Simulation summary

bare amorphous InGaZnO4, surface Zn atom (bonded to 4 O; 1.7 Å below the adsorbate-free surface's top heavy atom) beside reacted ZnMe2 (split into CH3Zn (on O) and CH3 (on In)), coverage 0.86 per nm²
functional: r2SCAN ΔSCF on r2SCAN+rVV10 geometries
remark: its lab check passed, but had no case like this; one small patch, and a learned potential made the glass; its calibration, in a metal, may not carry over; other products may be lower
BE(Zn 2p3/2) relative to E_vac of the surface prior to adsorption (single-line experimental calibration): 1027.53 eV